compound, space group, system, method, remark, ionization potential (IP) [eV]
TlCdSb, Pnma, "(010) surface plane, 9.9 Å thick film", rMS-RPBEl, -, 3.96
Hf₃N₄, R3̄m, "(101̄1) surface plane, 14.6 Å thick film", r2SCAN+SOC, -, 5.44
Pb₄SnSe₂Te₃, Imm2, "(100) surface plane, 8.9 Å thick film", HSE12s, -, 4.90
Tl₂MnCl₂Br₄, I4/mmm, "(101) surface plane, 17.1 Å thick film", DFT-r2SCAN, -, 6.77
ordered GeS₀.₅Te₀.₅, P2₁/m, "(110) surface plane, 16.4 Å thick film", DFT-r2SCAN, -, 4.96
BeGeN₂, -, "(110)-oriented slab, ~7 Å thick, indexed on the ordered crystal's axes, outermost Be replaced by Cd", DFT-HSE06, -, 4.67
BaCaBiBr, R3̄m, "(101̄1) surface plane, 9.0 Å thick film", HISS, -, 4.11
Sc2InAlN4, P4mm, "(110) surface, 8.9 Å film", DFT-r2SCAN, -, 4.02
Pb3S2Te, C2/c, "(010) surface, 19.5 Å film", DFT-HSE06, -, 4.88
MgSn₃O₄, C2/m, "2D slab, layer number N = 1", HSEsol, -, 5.61
Cs₂AgCl, Cmcm, "(001) surface plane, 14.6 Å thick film", HISS, -, 1.83
InCrS3, -, "neutral S vacancy (next to 1 Cr and 2 In) in a sheet, 20-atom cell", DFT-HSE06, doubtful, 6.45
SrCaCu₂P₂, P3̄m1, "(112̄0) surface plane, 6.0 Å thick film", HISS, doubtful: this k-mesh is coarse for a metal, 4.36
CdInPS, R3m, "(11-20) surface, 4.1 Å film", DFT-r2SCAN, -, 5.93
TlBr, P6₃/mmc, "(112̄0) surface plane, 11.2 Å thick film", WC, -, 5.20
CdZn₂Se₃, P2₁/m, "2D slab, 2 layers thick", HSE06+D3, -, 6.54
RbNbS3, Cmc21, "(110) surface, 12.2 Å film", GAM, -, 4.58
scheelite LuNbO₄, -, "(001) surface plane, 10.7 Å thick film", DFT-r2SCAN, -, 7.66
ordered PtS₀.₇₅Se₁.₂₅, -, "Bi substitutional on Pt (site 4 of 4) in a sheet, doped with 12.5% bismuth", DFT-r2SCAN, doubtful, 5.02
Hf3TiS4Se4, -, sheet, DFT-r2SCAN, -, 6.05
CaSnS2, P4/nmm, "(101) surface, 7.6 Å film", DFT-r2SCAN, -, 5.50
Ca2MnN3, P-1, "(001) surface, 5.8 Å film", PBEsol+SOC, -, 2.91
Pt₃O₄, Pm3̄n, "(111) surface plane, 4.8 Å thick film", DFT-HSE06, -, 5.88
Ag2HgSiS3Se, Cm, "(010) surface, 7.9 Å film", DFT-r2SCAN, -, 6.28